Simulation summary

crystal; space group; system; functional; remark; result
orthorhombic NaClO4; -; holes; HSE06+SOC; The holes are so heavy that they may hop rather than move in bands, which the calculation assumes; "Seebeck coefficient at 900 K (doping 1e+18 per cm³) 899 μV/K; Seebeck coefficient at 900 K (doping 1e+19 per cm³) 700 μV/K; Seebeck coefficient at 900 K (doping 1e+20 per cm³) 502 μV/K; Seebeck coefficient at 900 K (doping 1e+21 per cm³) 304 μV/K"
SiO2; C2221; electrons; r2SCAN+SOC; -; "Seebeck coefficient at 900 K (doping 1e+18 per cm³) -560 μV/K; Seebeck coefficient at 900 K (doping 1e+19 per cm³) -363 μV/K; Seebeck coefficient at 900 K (doping 1e+20 per cm³) -176 μV/K"
Ag2SnSe3; Imm2; electrons; r2SCAN+SOC; The undoped crystal's own electrons and holes change the coefficient by 10 μV/K or more up to 10¹⁹ per cm³ at 300 K, up to 10²⁰ at 600 K and up to 10²⁰ at 900 K, and the second set's often at heavier doping and lower temperature too. Those values hang on the overlap, and on giving electrons and holes the same relaxation time. r2SCAN can close a real gap; "Seebeck coefficient at 900 K (doping 1e+18 per cm³) -35 μV/K; Seebeck coefficient at 900 K (doping 1e+19 per cm³) -42 μV/K; Seebeck coefficient at 900 K (doping 1e+20 per cm³) -95 μV/K; Seebeck coefficient at 900 K (doping 1e+21 per cm³) -65 μV/K"
BaAl(BO3)F2; P-62c; electrons; HSE06+SOC; -; "Seebeck coefficient at 900 K (doping 1e+18 per cm³) -534 μV/K; Seebeck coefficient at 900 K (doping 1e+19 per cm³) -338 μV/K; Seebeck coefficient at 900 K (doping 1e+20 per cm³) -157 μV/K"
Hf(AsO4)F; C2/m; holes; r2SCAN+SOC; The holes are so heavy that they may hop rather than move in bands, which the calculation assumes; "Seebeck coefficient at 900 K (doping 1e+18 per cm³) 868 μV/K; Seebeck coefficient at 900 K (doping 1e+19 per cm³) 670 μV/K; Seebeck coefficient at 900 K (doping 1e+20 per cm³) 472 μV/K; Seebeck coefficient at 900 K (doping 1e+21 per cm³) 273 μV/K"
brookite TiO2; Pbca; electrons as charge carriers; r2SCAN+SOC; -; "Seebeck coefficient at 900 K (doping 1e+18 per cm³) -722 μV/K; Seebeck coefficient at 900 K (doping 1e+19 per cm³) -523 μV/K; Seebeck coefficient at 900 K (doping 1e+20 per cm³) -326 μV/K; Seebeck coefficient at 900 K (doping 1e+21 per cm³) -141 μV/K"
AgBF4; Pnma; holes; HSE06+SOC; The holes are so heavy that they may hop rather than move in bands, which the calculation assumes; "Seebeck coefficient at 900 K (doping 1e+18 per cm³) 908 μV/K; Seebeck coefficient at 900 K (doping 1e+19 per cm³) 710 μV/K; Seebeck coefficient at 900 K (doping 1e+20 per cm³) 512 μV/K; Seebeck coefficient at 900 K (doping 1e+21 per cm³) 313 μV/K"
PtS2; R-3m; holes; r2SCAN+SOC; The undoped crystal's own electrons and holes change the coefficient by 10 μV/K or more up to 10¹⁸ per cm³ at 900 K, and the second set's often at heavier doping and lower temperature too. Those values hang on the gap, and on giving electrons and holes the same relaxation time. r2SCAN usually makes a gap too narrow. HSE06 gives these bands a gap of 1.77 eV; "Seebeck coefficient at 900 K (doping 1e+18 per cm³) 405 μV/K; Seebeck coefficient at 900 K (doping 1e+19 per cm³) 611 μV/K; Seebeck coefficient at 900 K (doping 1e+20 per cm³) 419 μV/K; Seebeck coefficient at 900 K (doping 1e+21 per cm³) 220 μV/K"
SrPF7; P-1; electrons as charge carriers; HSE06+SOC; -; "Seebeck coefficient at 900 K (doping 1e+18 per cm³) -569 μV/K; Seebeck coefficient at 900 K (doping 1e+19 per cm³) -372 μV/K; Seebeck coefficient at 900 K (doping 1e+20 per cm³) -185 μV/K"
brannerite-type V2MgO6; C2/m; electrons as charge carriers; r2SCAN+SOC; -; "Seebeck coefficient at 900 K (doping 1e+18 per cm³) -888 μV/K; Seebeck coefficient at 900 K (doping 1e+19 per cm³) -689 μV/K; Seebeck coefficient at 900 K (doping 1e+20 per cm³) -491 μV/K; Seebeck coefficient at 900 K (doping 1e+21 per cm³) -293 μV/K"
LiNbO3-type ZnSnO3; R3c; electrons; r2SCAN+SOC; -; "Seebeck coefficient at 900 K (doping 1e+18 per cm³) -447 μV/K; Seebeck coefficient at 900 K (doping 1e+19 per cm³) -254 μV/K; Seebeck coefficient at 900 K (doping 1e+20 per cm³) -96 μV/K"
HgGa4As4Se; R3m; electrons; HSE06+SOC; -; "Seebeck coefficient at 900 K (doping 1e+18 per cm³) -294 μV/K; Seebeck coefficient at 900 K (doping 1e+19 per cm³) -133 μV/K"
β-CaB4O7; -; electrons as charge carriers; r2SCAN+SOC; -; "Seebeck coefficient at 900 K (doping 1e+18 per cm³) -747 μV/K; Seebeck coefficient at 900 K (doping 1e+19 per cm³) -549 μV/K; Seebeck coefficient at 900 K (doping 1e+20 per cm³) -352 μV/K; Seebeck coefficient at 900 K (doping 1e+21 per cm³) -167 μV/K"
chalcopyrite GaAgTe2; -; holes; HSE06+SOC; -; "Seebeck coefficient at 900 K (doping 1e+18 per cm³) 589 μV/K; Seebeck coefficient at 900 K (doping 1e+19 per cm³) 395 μV/K; Seebeck coefficient at 900 K (doping 1e+20 per cm³) 215 μV/K; Seebeck coefficient at 900 K (doping 1e+21 per cm³) 82 μV/K"
Sr3TiO5; I4/mcm; holes; r2SCAN+SOC; -; "Seebeck coefficient at 900 K (doping 1e+18 per cm³) 844 μV/K; Seebeck coefficient at 900 K (doping 1e+19 per cm³) 646 μV/K; Seebeck coefficient at 900 K (doping 1e+20 per cm³) 448 μV/K; Seebeck coefficient at 900 K (doping 1e+21 per cm³) 248 μV/K"
Sr2BN2F; Pnma; holes; HSE06+SOC; -; "Seebeck coefficient at 900 K (doping 1e+18 per cm³) 678 μV/K; Seebeck coefficient at 900 K (doping 1e+19 per cm³) 480 μV/K; Seebeck coefficient at 900 K (doping 1e+20 per cm³) 285 μV/K; Seebeck coefficient at 900 K (doping 1e+21 per cm³) 111 μV/K"